Computed values

- (100) Ag4SrGe2 surface (Cmmm), thickness t = 8.8 Å: HISS (remark: doubtful) density of states within about 0.2 eV of the Fermi energy 0.331 states/eV per atom
- Ni4Pd, thin (110)-oriented layer, t_film ≈ 8 Å, surface ∥ parent {210}_cubic, outermost Ni → Co: r2SCAN density of states within about 0.2 eV of the Fermi energy 1.084 states/eV per atom, near-EF spin polarization -70.60 %, maximum spin magnetic moment on a single atom 2.177 Bohr magnetons
- (110) NaCl-type thulium monoarsenide surface, thickness t = 6.1 Å: r2SCAN (remark: doubtful) density of states within about 0.2 eV of the Fermi energy 1.460 states/eV per atom
- (100) Ag3Au4Pd surface (I4/mmm), thickness t = 4.0 Å: HSE12s density of states within about 0.2 eV of the Fermi energy 0.211 states/eV per atom
- scandium(I) chloride (ScCl) (R-3m), nanosheet, 2L: LDA (VWN) density of states within about 0.2 eV of the Fermi energy 1.831 states/eV per atom
- uranium(IV) oxysulfide (UOS) (P4/nmm), (100) surface, thickness t = 9.4 Å: TASK (remark: doubtful) density of states within about 0.2 eV of the Fermi energy 0.531 states/eV per atom, near-EF spin polarization 100 %
- Hf3Au5 (P4/mmm), (110) surface, 12.4 Å film: r2SCAN+rVV10 density of states within about 0.2 eV of the Fermi energy 0.500 states/eV per atom
- (101) Ga2V6C surface (I4/mmm), thickness t = 17.6 Å: HSE06 density of states within about 0.2 eV of the Fermi energy 0.435 states/eV per atom
- AuMn2C (R-3m): r2SCAN density of states within about 0.2 eV of the Fermi energy 0.380 states/eV per atom, Fermi velocity averaged over the Fermi surface 4.109 10⁵ m/s, near-EF spin polarization -54.09 %, maximum spin magnetic moment on a single atom 2.828 Bohr magnetons
- AlCu8, thin (100)-oriented layer, approx. thickness: 8 Å, orientation: {110} (parent cubic basis): r2SCAN (remark: doubtful) density of states within about 0.2 eV of the Fermi energy 0.279 states/eV per atom
- Mo2WTa3, thin (100)-oriented layer, film thickness ~9 Å, plane indexed on the ordered lattice, Cr replacing the outermost Mo atoms: PBEsol (remark: doubtful) density of states within about 0.2 eV of the Fermi energy 0.983 states/eV per atom
- Cu4Pt5 (I4/mmm): LDA density of states within about 0.2 eV of the Fermi energy 0.949 states/eV per atom
- HfV3In2C2 (P3m1): r2SCAN+rVV10 density of states within about 0.2 eV of the Fermi energy 0.635 states/eV per atom
- Co3PtNi2, (001) film, about 10 Å thick: PBEsol density of states within about 0.2 eV of the Fermi energy 1.284 states/eV per atom, maximum spin magnetic moment on a single atom 1.962 Bohr magnetons
- SrRhGa3 (I4mm): r2SCAN density of states within about 0.2 eV of the Fermi energy 0.496 states/eV per atom
- Ga3RhSc4, thin (110)-oriented layer, thickness ~9 Å, Al replacing the outermost Ga atoms: HSE12s density of states within about 0.2 eV of the Fermi energy 0.525 states/eV per atom
- (111) Pt3Co surface (Pm-3m), thickness t = 11.1 Å: HSE06 density of states within about 0.2 eV of the Fermi energy 0.556 states/eV per atom, near-EF spin polarization -7.23 %, maximum spin magnetic moment on a single atom 2.542 Bohr magnetons
- AgCu2Sn4, (10-11) film, about 7 Å thick (on the ordered crystal's own axes), with Al for the outermost Sn: optPBE-vdW density of states within about 0.2 eV of the Fermi energy 0.356 states/eV per atom
- SnGeTe3 (P-31m), nanosheet, 1L nanosheet: BEEF-vdW (remark: doubtful) density of states within about 0.2 eV of the Fermi energy 0.544 states/eV per atom
- RuCo4Ni (Amm2): HSE06 density of states within about 0.2 eV of the Fermi energy 0.331 states/eV per atom, near-EF spin polarization -15.96 %, maximum spin magnetic moment on a single atom 2.159 Bohr magnetons
- ZnAgPdBa, thin (11-20)-oriented layer, thickness ~9 Å, Mg replacing the outermost Ag atoms: HSE06 (remark: doubtful) density of states within about 0.2 eV of the Fermi energy 0.415 states/eV per atom
- W4C3 (R-3m): TM density of states within about 0.2 eV of the Fermi energy 0.461 states/eV per atom
- (100) Ir2LaGeSi surface (I4mm), thickness t = 4.1 Å: vdW-DF3-opt2 density of states within about 0.2 eV of the Fermi energy 0.535 states/eV per atom
- (001) SnNi2Sb surface (Pmmn), thickness t = 13.5 Å: HSE06 density of states within about 0.2 eV of the Fermi energy 0.430 states/eV per atom